First-principles data

- Cd$_4$Hg$_2$SSe$_5$ (R3, No. 146): rev-vdW-DF2 calculated energy of the lowest unoccupied state relative to the highest occupied state 0.000 eV
- Ag3ZnIn8 (Pm-3m), (111) surface, 7.5 Å film: LDA workfunction 4.16 eV
- (100)-oriented TiRhPtZn surface (I$\bar{4}$m2, No. 119), 8.0 Å thick: PBEsol near-Fermi-level density of states (DOS, window half-width ≈ 0.2 eV) 0.780 states/eV per atom
- Zr$_2$Nb$_2$Pd (I4/mmm, No. 139), neutral vacant Zr site, 25-atom supercell, referenced to the pure elements: PBEsol defect formation enthalpy ΔH$_f$ 3.08 eV
- HfTi$_3$CrC$_5$ (R3m, No. 160), neutral vacant Hf site, 40-atom supercell, referenced to the pure elements: PET-OMat-S (machine-learned potential) defect formation enthalpy ΔH$_f$ 7.99 eV
- (100)-oriented BaCaSb surface (P4/nmm, No. 129), 12.3 Å thick: MACE-MPA-0 (machine-learned potential) surface formation energy 0.38 J m-2
- La8As3Se5 (R-3m), neutral La vacancy (next to 2 As and 4 Se), 32-atom cell, from the pure elements: r2SCAN (remark: doubtful) defect formation enthalpy ΔH$_f$ 2.84 eV
- (110)-oriented AgZn$_4$ surface (I4/m, No. 87), 4.3 Å thick: r²SCAN+D3(BJ)-ATM surface formation energy 1.25 J m-2